1. hexagonal AlNiLu [P6̄2m]: r²SCAN T_c using a Morel–Anderson pseudopotential μ* of 0.10 0.68 K, T_c using a Morel–Anderson pseudopotential μ* of 0.16 0.10 K